First-principles data

Crystal, Symmetry, Functional, Wavelength of the dip in R(λ) [nm], Reflectivity at the dip wavelength [%]
AlTa2HfC2, "P6_3/mmc, hexagonal", r2SCAN, 450, 44